DFT results

r2SCAN meta-GGA run on glassy InGaZnO4, Zn atom (bonded to 4 O; 3.46 Å from the defect) at an O vacancy (charge +2; the missing O was bonded to 2 Ga and 1 Zn; nearest metals Ga at 2.3 Å, Zn at 2.4 Å, Ga at 2.4 Å, Ga at 3.1 Å and In at 3.5 Å) (remark: not checked against measurements; a learned potential made the glass; without the cell's charged background, about 0.2 eV higher per unit of positive charge; with the core hole its sign may differ) finished: Zn 1s binding energy shift in the initial-state approximation, relative to the Zn mean in the pristine film = 0.27 eV, change in the atom's initial-state Zn 1s binding energy on introducing the defect = 0.26 eV